Computed values

According to hybrid DFT (HSE06), L10 AuCu [P4/mmm, tetragonal] (uniaxial [100] strain of -2%) has a DOS within ~0.2 eV of E<sub>F</sub> of 0.191 states/eV per atom, a mean magnitude of the group velocity on the Fermi surface of 13.30 10⁵ m/s and a σ (uniaxial, tension positive) of -4.370 GPa.
At the DFT (PBEsol) level, Zr<sub>3</sub>C<sub>2</sub> [R3m, rhombohedral] shows a DOS within ~0.2 eV of E<sub>F</sub> of 0.543 states/eV per atom, a Hill shear modulus of 63.47 GPa, a modulus of elasticity (Hill average) of 166.3 GPa, an elastic constant C<sub>11</sub> of 334.1 GPa, an elastic constant C<sub>12</sub> of 90.94 GPa and an elastic constant C<sub>13</sub> of 63.98 GPa.
According to HSEsol, CuAgIn<sub>4</sub> [P4/mmm, tetragonal] has a DOS within ~0.2 eV of E<sub>F</sub> of 0.292 states/eV per atom.
At the hybrid DFT (HSE06) level, Hf<sub>4</sub>CN<sub>3</sub> [P-3m1, trigonal] shows a DOS within ~0.2 eV of E<sub>F</sub> of 0.186 states/eV per atom.